First-principles data

HSEsol run on VO2 (I4/m) finished: largest spin moment on one atom = 0.818 μB
PBE run on CrPO₄, free-standing 2D crystal (remark: doubtful) finished: largest spin moment on one atom = 2.735 μB